Ga4P3Sb (space group P3m1, no. 156), neutral vacancy on the P sublattice (site 1 of 3), 32-atom host supercell, chemical potentials taken from the elemental phases | DFT-PBEsol (remark: doubtful) | defect formation enthalpy ΔH_f: 1.8 eV
(110) Ta3MoN4 surface (space group P2/m, no. 10), 5.0 Å slab | DFT-HSE06 | workfunction: 4.6 eV
Ru2Rh2NiAl5, (110) slab, approx. thickness 8 Å, Pt instead of the outermost Ru | DFT-PBEsol | workfunction: 5.0 eV
YMnSi (space group Pnma, no. 62), neutral Si-on-Mn antisite defect, calculated in a cell of 24 atoms | DFT-PBEsol | electronic density of states near the Fermi level (within about 0.4 eV): 0.807 states/eV per atom | spin polarization around the Fermi energy: -3.56 % | net magnetic moment of the simulation cell (spin only): 3.184 Bohr magnetons | highest spin moment of any atom: 2.849 Bohr magnetons
Mg3Zn3S4Te2 (space group P3m1, no. 156), As-for-S substitution (site 2 of 4), substituted fraction x = 1/12 | DFT-r2SCAN (remark: doubtful: the moment doesn't fit the electron count, so bands are partly filled on this k-mesh) | calculated maximum bandgap in the neighbourhood of the Fermi energy: 0.797 eV | calculated energy gap between occupied and unoccupied states: 0.000 eV
Co2AgCu (space group R3m), (11-20) surface, 5.2 Å film | DFT-HSE06 | calculated energy gap: 0.0 eV
(010) Hg2Zn2STe3 surface (space group Cm, no. 8), 4.3 Å slab | DFT-r2SCAN | ionization energy: 5.8 eV
Mn3SnC (space group Pm-3m, no. 221), P-for-C substitution, substituted fraction x = 1/8 | DFT-PBEsol | ΔE_sub: 1.5 eV
Cd8SSe2Te5 (space group Pmm2), neutral Se-on-Te antisite (site 1 of 3), 32-atom cell | Hartree-Fock | calculated maximum bandgap in the neighbourhood of the Fermi energy: 6.888 eV | calculated energy gap between occupied and unoccupied states: 6.888 eV
Ga5AlAs2Sb4 (space group Pm, no. 6) | AM05 (remark: doubtful: it includes the strain energy of another functional's geometry) | formation enthalpy: -0.2 eV/atom
Ga3PAs2 (space group Cmc21, no. 36) | PBEsol+D3(BJ) (remark: doubtful: it includes the strain energy of another functional's geometry) | formation enthalpy: -0.3 eV/atom
Ba2Y2O5 (space group C2/m) | DFT (LDA) | calculated energy gap: 2.8 eV
LiAg3Ru2O6 (space group C2/m, no. 12) | DFT-PBEsol | electronic density of states near the Fermi level (within about 0.4 eV): 0.442 states/eV per atom | spin polarization around the Fermi energy: -34.85 % | highest spin moment of any atom: 1.220 Bohr magnetons
Ga3Al3As2Sb4 (space group Pm), neutral Al vacancy (site 3 of 3), 24-atom cell, from the pure elements | SevenNet-l3i5 (machine-learned potential) | defect formation enthalpy ΔH_f: 1.5 eV
Na2PSe3 (space group Cmce, no. 64), N-for-P substitution, substituted fraction x = 1/4 | DFT-PBEsol | ΔE_sub: 2.9 eV
Rb2PBr5, (100) slab, ~12 Å thick, indexed on the ordered crystal's axes, outermost Br replaced by Cl | DFT-HSE06 | ionization energy: 6.1 eV
ZrPtSi (space group P-62m) | DFT-PBEsol | bulk modulus K: 197 GPa
Ti6CO2 (space group Pnnm, no. 58), neutral C interstitial, calculated in a cell of 36 atoms | DFT-r2SCAN (remark: doubtful: a label or description may not fit the structure that was computed) | electronic density of states near the Fermi level (within about 0.4 eV): 0.616 states/eV per atom
3R-niobium diselenide (space group R3m, no. 160), Ta-for-Nb substitution, doped with 25% tantalum | DFT (LDA) (remark: doubtful: the cells may differ in a second way, such as a distortion that only some of them made, so their differences needn't come from the stated change) | electronic density of states near the Fermi level (within about 0.4 eV): 0.696 states/eV per atom
(11-20) YNi2In surface (space group R-3m, no. 166), 8.8 Å slab | DFT-r2SCAN | surface energy γ: 1.5 J m⁻²
Mg15AlPt8 (space group Imm2, no. 44) | DFT-r2SCAN | electronic density of states near the Fermi level (within about 0.4 eV): 0.306 states/eV per atom
YCuIn5 (space group P4/mmm, no. 123), neutral In-on-Y antisite defect, calculated in a cell of 28 atoms | HSEsol | electronic density of states near the Fermi level (within about 0.4 eV): 0.373 states/eV per atom
InSb3STe5 (space group Cm, no. 8), two-dimensional crystal, 2-layer stack | HSE06+D3 | cleavage energy E_cl: 0.3 J m⁻²
MnFeCo4Ni8 (space group Cm, no. 8) | DFT-PBEsol | formation enthalpy: 0.0 eV/atom